Calculated properties

According to MACE-MPA-0+D3(BJ) (machine-learned potential), cubic CsO4Cl (space group F-43m) (+1% uniaxial strain along [110]) has an E_strained − E_unstrained of 0.079 meV per atom and a tension-positive uniaxial stress of 0.124 GPa.
At the PET-OMat-S (machine-learned potential) level, a free-standing 2D crystal of Cr4S3OBr4 (strained +1% along both in-plane axes) shows an E_strained − E_unstrained of 1.721 meV per atom and an average in-plane stress (tensile positive) of 0.983 N/m.